Simulation summary

TASK gives KSrAs in P4/nmm (on the lattice of KSrSb) an electron effective mass of 0.33 m_0.
evGW0@r2SCAN gives Ca3Mg6BiSb2As3 in P31m a theoretical bandgap energy of 1.93 eV.
r2SCAN gives Sr2W3O8 in C2/m (remark: doubtful: a missing or small moment may come from starting with too little spin, or none) an electronic density of states near the Fermi level (within about 0.4 eV) of 0.129 states/eV per atom.
PBEsol+DMFT gives ZrNiGe in Pnma, No. 62 (ε_[010] = +1%, uniaxial) a largest local d moment surviving at long times in the paramagnet of 0.044 μ_B, a max. d-shell μ_inst of 1.014 μ_B and a mass enhancement factor of 1.177.
r2SCAN gives MoWSi4 in P4/nmm, No. 129 (-1% equibiaxial strain in (001)) an electronic density of states near the Fermi level (within about 0.4 eV) of 0.088 states/eV per atom, a strain energy per atom of 4.570 meV/atom and an average in-plane stress (σxx + σyy)/2 (tensile > 0) of -5.443 GPa.
PBEsol gives BiSbO2Se in Cmmm, No. 65 (-2.25% biaxial strain parallel to (001), zero out-of-plane strain) a theoretical bandgap energy of 0.00 eV.
HSE06 gives La2NiPtO6 in C2/m, No. 12 (FM configuration) a maximum local spin moment of 1.680 μ_B.
HSE06 predicts that Ba3In2As2P2 in Cm, No. 8 (+1.5% equibiaxial strain in (001)) has a theoretical bandgap energy of 0.83 eV.